Calculated properties

Task: estimate the DFT (PBEsol) result for Co_Ni in FeNiAu2 [P4mm, No. 99] (1/8 substitution).
Answer: ΔE_sub 0.13 eV

Q: What does DFT (r2SCAN) give for Zn_In (12-fold site) in YAgIn5 [P4/mmm, No. 123] (1/20 substitution)?
A: The ΔE_sub is 0.23 eV.

Task: estimate the GAM result for Ge_W (5-fold site) in La2W2O9 [P-1, No. 2] (1/4 substitution) (remark: doubtful: it includes the strain energy of another functional's geometry).
Answer: ΔE_sub 4.90 eV

Q: What does r2SCAN+SOC give for Zr_Hf in HfNb3V2N6 [P3m1, No. 156] (1/4 substitution) (remark: doubtful: it includes the strain energy of another functional's geometry)?
A: The ΔE_sub is -0.01 eV.

Task: estimate the GAM result for Ge_Ga in SrZn3Ga [I4mm, No. 107] (1/5 substitution).
Answer: ΔE_sub -0.01 eV

Q: What does PET-OMAD-S+D3(BJ) (machine-learned potential) give for Ag_Hg in HgZn2S3 [P21, No. 4] (1/4 substitution)?
A: The ΔE_sub is 0.83 eV.

Q: What does DFT-LDA give for Sn_Si in Mn5Si3-type Y5Si3 (1/12 substitution) (remark: doubtful: it includes the strain energy of another functional's geometry)?
A: The ΔE_sub is 0.00 eV.

Q: What does DFT (r2SCAN) give for Te_I in Ac3O4I [P4/mmm, No. 123] (1/4 substitution)?
A: The ΔE_sub is 2.24 eV.

Task: estimate the DFT (r2SCAN) result for Al_Sn in Nb5Sn [C2/m, No. 12] (1/4 substitution).
Answer: ΔE_sub -0.05 eV

Q: What does DFT (PBEsol) give for Ag_Zn in Ca3Pt7Zn2 [C2/m, No. 12] (1/6 substitution)?
A: The ΔE_sub is 1.15 eV.

Task: estimate the DFT (r2SCAN) result for V substituting for W (site 2 of 2) in TaW3Mo4 [Pmmm] (1 in 12).
Answer: ΔE_sub -0.26 eV

Task: estimate the hybrid DFT (HSE06) result for Ta_Sc in LaSc2In3 [P4/mmm, No. 123] (1/8 substitution).
Answer: ΔE_sub 2.33 eV

Task: estimate the r2SCAN+rVV10 result for Ge_Ga in TiGa2F8 [C2/m, No. 12] (1/6 substitution).
Answer: ΔE_sub 1.52 eV

Task: estimate the r2SCAN+SOC result for Cu substituting for Ag in Mg3Ag2Ga9 [C2/m] (1 in 4) (remark: doubtful: it includes the strain energy of another functional's geometry).
Answer: ΔE_sub -0.23 eV

Q: What does rVV10 give for Sb_Ca in CaO (quicklime) (1/16 substitution) (remark: doubtful: it includes the strain energy of another functional's geometry)?
A: The ΔE_sub is 6.91 eV.

Q: What does DFT (r2SCAN) give for Sb_Ge in Mg8SiGe3 [Pm-3m, No. 221] (1/6 substitution)?
A: The ΔE_sub is 0.21 eV.

Task: estimate the DFT (PBEsol) result for Au_Co in MnCoPtZn [F-43m, No. 216] (1/8 substitution).
Answer: ΔE_sub -0.04 eV

Task: estimate the r2SCAN+D3(BJ) result for Cl_Se (site 4 of 4) in TaW3S4Se4 [Cm, No. 8] (1/8 substitution).
Answer: ΔE_sub -1.00 eV

Q: What does optB88-vdW give for Sb_Ir in Ca4IrO6 [R-3c, No. 167] (1/4 substitution) (remark: doubtful: it includes the strain energy of another functional's geometry)?
A: The ΔE_sub is -0.75 eV.

Q: What does DFT (PBEsol) give for In_Zn (site 2 of 2) in HgZn2Te3 [Cc, No. 9] (1/12 substitution)?
A: The ΔE_sub is 0.99 eV.

Q: What does rVV10 give for P_S (next to 2 Mo and 1 W) in W2TiMoS8 [Pmm2, No. 25] (1/32 substitution)?
A: The ΔE_sub is 1.75 eV.

Task: estimate the optB88-vdW result for Cu_Ni (site 1 of 3) in TaNi7 [P-6m2, No. 187] (1/21 substitution) (remark: doubtful: it includes the strain energy of another functional's geometry).
Answer: ΔE_sub -0.02 eV

Q: What does DFT (PBEsol) give for Pb substituting for Sc in NiAs-type ScTe [P63/mmc] (1 in 24)?
A: The ΔE_sub is 2.79 eV.

Q: What does DFT (r2SCAN) give for Zn substituting for Al (5-fold site) in YAg2Al2 [Cmme] (1 in 12)?
A: The ΔE_sub is 0.38 eV.

Q: What does r2SCAN+D4 give for As_Te (4-fold site) in K2Te5 [C2/m, No. 12] (1/20 substitution) (remark: doubtful)?
A: The ΔE_sub is 1.01 eV.

Q: What does SevenNet-l3i5 (machine-learned potential) give for Sn_V (12-fold site) in V3B2 [P4/mbm, No. 127] (1/18 substitution)?
A: The ΔE_sub is 2.15 eV.

Task: estimate the DFT (PBEsol) result for Sb_Si in Ni3Si (trinickel silicide) [Pm-3m, No. 221] (1/8 substitution).
Answer: ΔE_sub 1.67 eV

Q: What does DFT (PBEsol) give for Br_B in Cr2B (dichromium boride) [I4/mcm, No. 140] (1/8 substitution)?
A: The ΔE_sub is 5.62 eV.

Task: estimate the r2SCAN+D3(BJ)-ATM result for Sb_Te in Mo3S3Se2Te [P3m1, No. 156] (1/4 substitution).
Answer: ΔE_sub 0.91 eV

Q: What does DFT (r2SCAN) give for P_Se (2-fold site) in Na2ZnGe2Se6 [Fmmm, No. 69] (1/24 substitution)?
A: The ΔE_sub is 1.78 eV.

Task: estimate the DFT (PBEsol) result for H_O in BaCu2O2 [I41/amd, No. 141] (1/12 substitution).
Answer: ΔE_sub 4.04 eV

Q: What does DFT (r2SCAN) give for Cr_V (site 2 of 2) in Ta2WV3C6 [P-1, No. 2] (1/6 substitution) (remark: doubtful)?
A: The ΔE_sub is 1.06 eV.